orthorhombic Al₂Ga₂N₃P [Pmm2], neutral vacancy on the nitrogen sublattice (V_N) (site 2 of 3), 32 atoms per supercell | DFT (PBE) | density of states within about 0.4 eV of the Fermi level: 0.101 states/eV per atom